First-principles data

Calculations on interstitial hydrogen in amorphous tin zinc oxide (Sn:Zn = 1:1) with HSE06 (remark: a learned potential made the glass; probably too shallow; leaves out levels buried in the valence band) yield a SD over sites of the filled KS level of H, q = -1 of 0.20 eV.